DFT results

Task: estimate the r²SCAN result for C in place of Si close to the boundary between the SiO<sub>2</sub> film and the 4H-SiC(1-100) substrate (in 4H-SiC, 5.5 Å from interface 1, site coordinated by 4 C) (remark: one site in one model; shallow levels aren't counted).
Answer: stable charge across the gap of 4H-SiC 0.00 e

Q: What does HSE give for a near-interface C dangling bond (three C–Si back bonds) in Al<sub>2</sub>O<sub>3</sub>/4H-SiC(0001) after F addition (C-face (000-1) 4H-SiC under study at interface 2 with Al<sub>2</sub>O<sub>3</sub>, defect depth 1.1 Å in the 4H-SiC) (remark: one site in one model; shallow levels aren't counted; a lower structure may be missing; the passivant also bonds to other atoms)?
A: The stable charge across the gap of 4H-SiC is 0.00 e.